single Sc atom on free-standing monolayer 1H-WS2 with a single W vacancy (where the atom settles on the sheet) was studied in r2SCAN+rVV10 (remark: this method missed its lab check), where its vertical distance from the sheet midplane equals 0.00 Å.
Within r2SCAN+rVV10, lone Hf atom on a substrate-free pristine 1H-MoSe2 single layer (where the atom settles on the sheet) (remark: this method missed its lab check) is found to have a vertical distance from the sheet midplane of 3.30 Å.
an Cr atom adsorbed on free-standing graphene containing a divacancy with 4 O-for-C substitutions around its edge (where the atom settles on the sheet) was studied in r2SCAN+rVV10 (remark: this method missed its lab check), where its vertical distance from the sheet midplane equals 1.18 Å.
Within r2SCAN+rVV10, Zn (single atom) / free-standing pristine 1L 1T-SnS2 (at the first-order saddle point of the penetration path) is found to have a vertical distance from the sheet midplane of 0.02 Å, a Bader charge on the Zn atom of 0.79 e, a μ_Zn (Hirshfeld) of 0.00 μB, a net spin magnetization of 0 μB, a shortest zinc–sulfur distance of 2.20 Å and a shortest zinc–tin distance of 2.61 Å.
Within rev-vdW-DF2, lone gallium atom on a free-standing one-layer 1H-TaS2 membrane with one vacant S column (two S atoms missing) (at the first-order saddle point of the penetration path) is found to have a vertical distance from the sheet midplane of 0.00 Å, a Bader charge on the Ga atom of -0.36 e, a μ_Ga (Hirshfeld) of 0.18 μB, a net spin magnetization of 0.63 μB, a shortest gallium–tantalum distance of 2.43 Å and a deformation energy, E_def, of the 2D sheet of 0.95 eV.
Within r2SCAN+rVV10, lone bismuth atom on a free-standing one-layer 1H-MoTe2 membrane with one vacant Te column (two Te atoms missing) (at the first-order saddle point of the penetration path) is found to have a vertical distance from the sheet midplane of 0.00 Å, a Bader charge on the Bi atom of -0.11 e, a μ_Bi (Hirshfeld) of 0.06 μB, a net spin magnetization of 1 μB, a shortest bismuth–molybdenum distance of 2.67 Å and a deformation energy, E_def, of the 2D sheet of 2.84 eV.
Within r2SCAN+rVV10, Cs single atom on freestanding graphene with a V6 hole (one C6 ring removed) edged by 6 substitutional N atoms (at the first-order saddle point of the penetration path) is found to have a vertical distance from the sheet midplane of 0.00 Å, a Bader charge on the Cs atom of 0.86 e, a μ_Cs (Hirshfeld) of 0.00 μB, a net spin magnetization of 0 μB, a shortest cesium–nitrogen distance of 2.87 Å and a deformation energy, E_def, of the 2D sheet of 0.09 eV.
one Ta atom on free-standing pristine monolayer 1T-SnS2 (at the transition state for passing through) was studied in r2SCAN+rVV10, where its vertical distance from the sheet midplane equals 0.87 Å, its Bader charge on the Ta atom equals 1.80 e, its shortest tantalum–sulfur distance equals 2.26 Å, its shortest tantalum–tin distance equals 2.74 Å and its deformation energy, E_def, of the 2D sheet equals 7.28 eV.